First-principles data

| formula | space group | case | functional | remark | result |
|---|---|---|---|---|---|
| Na$_{3}$AlP$_{2}$ | C2/c | neutral Al vacancy (VAl), 24-atom supercell, elemental reference states | optB86b-vdW | doubtful: it includes the strain energy of another functional's geometry | formation energy 4.16 eV |
| Y$_{2}$Sc$_{3}$N$_{5}$ | C2/m | (100)-oriented surface, 4.8 Å slab | DFT (LDA) | - | work function 3.55 eV |